Calculated properties

At the rev-vdW-DF2 level, a neutral vacant La site (site 1 of 3) in La5 Pt2 Sn1 (Fmmm) (cell size N_atoms = 32) shows an electronic DOS in a window of about ±0.4 eV centered on the Fermi energy of 1.032 states/eV per atom.

At the PBEsol level, neutral Sr on the Ba site in Ba4 Ca3 Sr1 (P4/mmm) (cell size N_atoms = 32) shows an electronic DOS in a window of about ±0.4 eV centered on the Fermi energy of 1.511 states/eV per atom.

At the r2SCAN level, a neutral interstitial F atom in Mo1 S2 Se2 Ti1 (P3m1) (24-atom cell, chemical potentials of the pure elements) (remark: doubtful: it includes the strain energy of another functional's geometry) shows a defect formation energy of -2.40 eV.

According to SevenNet-0 (machine-learned potential), Hf1 Pd4 Si4 W3 (Pm) has a G_VRH of 33.44 GPa, an E_Hill of 95.07 GPa, a largest normal-mode wavenumber at the simulation cell's Brillouin-zone center of 358.6 cm⁻¹, a ν_VRH of 0.421, a longitudinal sound speed in the polycrystalline material of 4.580 km s⁻¹ and a transverse acoustic velocity vT in polycrystalline form of 1.687 km s⁻¹.

According to PBEsol, Hf2MoSi2 (P4/mbm) has an electronic DOS in a window of about ±0.4 eV centered on the Fermi energy of 0.359 states/eV per atom, a G_VRH of 120.4 GPa, an E_Hill of 296.6 GPa, a stiffness matrix element C11 of 338.4 GPa, a stiffness matrix element C12 of 130.3 GPa and a stiffness matrix element C13 of 113.9 GPa.

According to r2SCAN, alpha-tin monoxide (P4/nmm) has an electronic DOS in a window of about ±0.4 eV centered on the Fermi energy of 0.033 states/eV per atom.

At the r2SCAN level, a Nb-on-Si substitution in SiO2 (silica) (P6_322) (1-in-12 replacement) (remark: doubtful: the cell's symmetry or starting geometry may have kept it from a lower structure) shows a ΔE_sub of 2.72 eV.

According to PBEsol, the Ir1 Sc1 Y1 (010) surface (Pnma) (film thickness 12.7 Å) has an electronic DOS in a window of about ±0.2 eV centered on the Fermi energy of 1.017 states/eV per atom.

At the HSE06 level, F2 O3 Sr4 (C2/m) shows a calculated bandgap of 4.78 eV.

According to EAM (force field), the Ag3 Au2 (100) surface (Fdd2) (film thickness 9.7 Å) (remark: doubtful: the cells may differ in a second way, such as a distortion that only some of them made, so their differences needn't come from the stated change) has a surface energy γ of 0.81 J m⁻².

At the HSE06 level, a neutral Pd vacancy (next to 10 Pd and 2 Ta) in TaPd7 (C2/m) (32-atom cell) shows an electronic DOS in a window of about ±0.4 eV centered on the Fermi energy of 0.328 states/eV per atom.

At the r2SCAN level, the (100) surface of LaNi2SnP (P4/nmm) (8.5 Å film) shows a mean nearest-neighbour distance of 2.498 Å, a z_max − z_min of the slab's atomic positions of 7.124 Å and a shortest interatomic distance of 2.188 Å.

At the optB88-vdW level, Ta substituting for W (next to 6 Se) in W3MoS2Se6 (Cm) (1 in 6) shows a calculated widest band gap in the vicinity of the Fermi level of 0.689 eV and a calculated occupied-unoccupied gap of 0.000 eV.

At the r2SCAN level, the (110) surface of Sc2Au3Ag (P4mm) (7.4 Å film) shows a work function φ of 4.13 eV.

At the r2SCAN level, the In1 La5 Se4 (110) surface (I4/m) (film thickness 13.7 Å) shows a calculated bandgap of 0.00 eV.

According to PBEsol+DMFT, the Cr2 Hf1 N5 Zr2 (010) surface (C2/m) (film thickness 8.9 Å) has a calculated bandgap of 0.00 eV.